First-principles data

* cubic BAs in F-43m, interstitial Ni, in the lowest form on its migration path: PBEsol (remark: not checked against measurements) isotropic principal value of the elastic dipole (positive if it expands the crystal) (charge 0) 6.9 eV
* a-In–Ga–Zn–O with cation ratio In:Ga:Zn = 1:3:6, O atom (bonded to 1 Ga and 3 Zn; 3.44 Å from the defect) at interstitial H (charge +1; as a hydroxyl; nearest metals Zn at 2.3 Å, Zn at 2.4 Å, Zn at 2.8 Å, Zn at 2.9 Å and In at 2.9 Å): HSE06 on r²SCAN geometries (remark: such values missed their lab check; a learned potential made the glass) quadrupole coupling C_Q of ¹⁷O -2.24 MHz
* the aqueous oxidation of the Ga-N bond of GaCl2(H2O)-NH2 (a cluster model of GaN) by Br2, 3 further explicit waters, etchant at 1 mol/L, multistep oxidation: ωB97M-V/SMD//B3LYP-D4 (remark: this method missed its lab check; a lower path may exist; rough, as its top isn't a saddle; the metal has fewer neighbors than in many solids, so may react far more easily than its film; the metal may hold too few waters; ωB97M-V's barriers on metals are below measured ones) Gibbs energy barrier at 25 °C (largest rise from the reactants or any minimum reached first) 87.2 kJ/mol, log10 of the Eyring rate per bond in s⁻¹ (25 °C, 1 mol/L of etchant) -2.5
* C on O's site with added H near the interface of amorphous Al2O3 on bixbyite In2O3(001), 0.4 Å into the amorphous Al2O3 from interface 1: HSE06 (remark: one site in one model) net spin moment (charge state 0) 1 μB, largest Hirshfeld spin of one atom, on C (charge state 0) 0.60 μB
* bare monoclinic ZrO2(-111), reaction Zr(OCH3)4* + 4 H* (on O) → Zr vacancy holding 4 H + Zr(OCH3)4(g) at a top Zr atom (originally bonded to 6 O), 1.33 nm² cell: ωB97M-V//r²SCAN+rVV10 (remark: not checked against measurements; a state may be metastable) desorption energy of the etch product 4.92 eV
* MgF2(110) surface, ligand transfer F* + SiCl(CH3)3 → Cl* + SiF(CH3)3, which hands Cl to a top Mg atom (originally bonded to 5 F), A = 1.58 nm² per surface cell: rev-vdW-DF2//r²SCAN+rVV10 (remark: r2SCAN+rVV10 missed its lab check on barriers) activation barrier (from the adsorbed state) 0.90 eV, transition-state energy (relative to the separated reactants) 0.05 eV, reverse barrier (from the adsorbed products) 0.50 eV
* H/Si(100)-(2×1) with one H at each end of every dimer, reaction Si-H* + AlEt3 → Si-Et* + AlHEt2 (ligand's swap with surface hydrogen), lateral cell size 1.18 nm²: transition-state theory on HSE06-D3(BJ)//r²SCAN+rVV10 (remark: not checked against measurements) log10 of the rate constant of crossing the barrier in s⁻¹ (from the adsorbed state, 100 °C) -1.7, log10 of the rate constant of crossing the barrier in s⁻¹ (from the adsorbed state, 200 °C) 1.1, log10 of the rate constant of crossing the barrier in s⁻¹ (from the adsorbed state, 300 °C) 2.9, log10 of the rate constant of crossing the barrier in s⁻¹ (from the adsorbed state, 400 °C) 4.1
* ferroelectric lithium niobate in R3c, substitutional Rh impurity at the Nb site (Rh_Nb): r²SCAN with HSE06 band edges (remark: less sure for a partly filled d or f shell; the host's gap is unsure) transition level above valence band (-1/-2) 2.56 eV, transition level below conduction band (-1/-2) 2.47 eV
* reconstructed, initially unterminated m-HfO2(001) with 2 Br substituting for each O (0.9 per nm²), recoil ejection of Hf from the surface, kick along the outward normal to the Hf atom, which has 5 Hf-O and 1 Hf-Br bonds to the surface and lies 1.92 Å below the highest atom, 1.06 nm² cell at 0 K, one trajectory after a recoil of 14.96 eV, the departing fragment being the kicked atoms with any ligands that hung on them, less any that have broken away: r²SCAN molecular dynamics (remark: may be off, as the trajectory didn't conserve energy well) magnetic moment within the departing fragment's atomic spheres (at 132.54 fs) 0.00 μB, magnetic moment within the departing fragment's atomic spheres (at 175.61 fs) 0.00 μB, magnetic moment within the departing fragment's atomic spheres (at 230.59 fs) 0.00 μB, magnetic moment within the departing fragment's atomic spheres (at 283.27 fs) 0.00 μB, magnetic moment within the departing fragment's atomic spheres (at 346.27 fs) 0.00 μB
* cubic gallium phosphide, substitutional Cr impurity at the Ga site (Cr_Ga), charge -2, spin 5/2, about Td symmetry, nucleus: P with 4 Ga at 2.35 to 2.36 Å, 9.74 Å from the atom with the most spin, mean of 12 alike: r²SCAN on HSE06 geometries net spin on the atom (in its Voronoi cell) 0.003 electrons
* pristine Mo(110) slab, band of the Si-H stretch of SiH bonded to three Mo (one mode per cell) at the reacting site before the step Cl* + SiH3* → SiH3Cl (earlier: SiH3Cl dissociates at its bond to Cl), A_cell = 1.1 nm²: PBEsol (remark: not checked against measurements) infrared intensity (per cell, field normal to the surface) 27 km/mol
* α-aluminum oxide in R-3c, Zn-vacancy pair (Zn_Al–Vac_O), charge 0, spin 1/2, about C1 symmetry, nucleus: O with 4 Al at 1.87 to 1.98 Å, 3.9 Å from the atom with the most spin: HSE06 net p spin on the atom (in its PAW sphere) 0.020 electrons
* O2 dissociation (O2* → 2 O*) on Ir(111) with 1.2 preadsorbed Cp ligands per nm², lateral cell area: 1.61 nm²: optB88-vdW//rev-vdW-DF2 (remark: the same calculation in rev-vdW-DF2 missed its lab check on clean surfaces' barriers; any barrier to entering the layer is left out) energy of the transition state relative to the gas-phase reactant -1.57 eV
* Ge(100)-p(2×2) (clean, buckled dimers), band of the C-H stretch of CH3 bonded to N (the lower in wavenumber of 2 such; one mode per cell) at the reacting site after the step Hf(NEtMe)4 → Hf(NEtMe)3* + NEtMe*, A_cell = 1.3 nm²: PBEsol (remark: not checked against measurements; another conformer than in r2SCAN+rVV10; the product may have lower forms; rough, from few k-points) infrared intensity (per cell, summed over both in-plane directions) 72 km/mol
* AlI3* → AlI2* + I* on a RhAl(110) slab (Al/Rh-terminated) with a preadsorbed I coverage of 4.9 nm⁻², lateral cell area: 1.01 nm²: harmonic transition-state theory on rev-vdW-DF2 (remark: this method missed its lab check on clean surfaces' barriers; an adsorbed state may be short-lived; the barrier may be too high, as the path starts above the reactants' lowest state; no saddle, and the path may rise further; may be too fast, as any rise to the separated fragments isn't counted) log10 of the forward rate constant in s⁻¹ (200 °C) 8.5, log10 of the forward rate constant in s⁻¹ (300 °C) 9.2, log10 of the forward rate constant in s⁻¹ (400 °C) 9.7
* isolated Pb adatom on Rh(100): PBEsol (remark: the same calculation in r2SCAN+rVV10 missed its lab check on metal adatoms) adsorption energy from the free atom (negative if bound) -5.169 eV
* Ti_i in amorphous Si4O5N2, charge state q = 0, lowest-energy site per supercell, averaged over supercells: r²SCAN+rVV10 on r²SCAN geometries (remark: not checked against measurements; a learned potential made the glass) solution energy (against bulk Ti) 0.15 eV, solution energy (against a free Ti atom) -4.73 eV
* initially bare 4H-SiC(11-20) slab + 22.4 O nm⁻², removal of one surface atom as Si(g), A = 1.07 nm² per surface cell: rev-vdW-DF2//r²SCAN+rVV10 (remark: not checked against measurements; a lower structure may exist; a rebuilt layer, which a real surface needn't reach; an upper bound) removal energy (at the easiest site found, with any ligands taken from the surface) 10.33 eV
* Al2O3 on (0001) Al0.25Ga0.75N, Al atom (bonded to 4 O at 1.75 to 1.78 Å; 2.2 Å from the defect's centre; 4.4 Å into the amorphous Al2O3 from the interface at the Ga face (0001) of Al0.25Ga0.75N) at interstitial H (charge +1; 4.9 Å into the amorphous Al2O3 from the interface at the N face (000-1) of Al0.25Ga0.75N) in a stack: r²SCAN ΔSCF on HSE06 geometries (remark: atoms' shifts narrowly missed their lab check; one small model of the interface; the glass has partly ordered; the frozen core made Al's shifts 12% off in test molecules; includes this model's interface dipole) core-level Al 2p binding-energy shift (relative to the mean line inside the Al0.25Ga0.75N without the defect) 1.82 eV
* surface reaction HfH(NH)_ads → Hf(NH)_ads + H_ads on HfN(100), Hf/N termination: harmonic transition-state theory on r²SCAN+rVV10//rev-vdW-DF2 (remark: the same calculation in rev-vdW-DF2 missed its lab check on barriers) log10 of the forward rate constant in s⁻¹ (200 °C) 2.0, log10 of the forward rate constant in s⁻¹ (300 °C) 4.0, log10 of the forward rate constant in s⁻¹ (400 °C) 5.4, log10 of the backward rate constant in s⁻¹ (300 °C, per site at unit coverages) 10.2
* a-In–Ga–Zn–O with cation ratio In:Ga:Zn = 1:2:1, Ga atom (bonded to 4 O; 2.88 Å from the defect) at interstitial H (charge -1; as a hydroxyl; nearest metals Ga at 2.2 Å, Zn at 2.4 Å, Zn at 2.5 Å, Ga at 2.5 Å and Zn at 2.6 Å): LAK on r²SCAN geometries (remark: such values missed their lab check; a learned potential made the glass; metals trap two of the electrons, and in HSE06 such forms are almost never as stable as charge +1; includes a lasting rearrangement of the glass) quadrupole coupling C_Q of ⁷¹Ga 20.5 MHz
* Co (cobalt) in P6_3/mmc, large monolayer-high island on the (10-10) surface, unreconstructed, Wulff construction at 0 K using steps along [-12-10] and [0001]: r²SCAN+rVV10 on rescaled PBEsol geometries (remark: this method missed its lab check) ratio of the island's greatest width to its least 1.46, share of the island's perimeter (taken by the step along [-12-10]) 48 %, share of the island's perimeter (taken by the step along [0001]) 52 %
* B3 aluminum antimonide, interstitial Zn (Zn_i), uncharged: r²SCAN + T-matrix and Boltzmann transport (remark: this method missed its lab check) lattice thermal conductivity at 300 K (1e17 defects/cm³) 62.6 W/(m K), lattice thermal conductivity at 300 K (1e18 defects/cm³) 61.0 W/(m K), lattice thermal conductivity at 300 K (1e19 defects/cm³) 50.4 W/(m K), lattice thermal conductivity at 300 K (1e20 defects/cm³) 25.5 W/(m K), lattice thermal conductivity at 300 K (1e21 defects/cm³) 9.13 W/(m K)
* gas-phase ligand exchange SiH(N(CH3)2)3 + Zn(C2H5)2 → SiH(CH2CH3)(N(CH3)2)2 + Zn(N(CH3)2)(C2H5): PBE0-D3(BJ)//ωB97X-D3(BJ) (remark: not checked against measurements) activation enthalpy at 298 K (from separated reactants, singlet path) 80.9 kJ/mol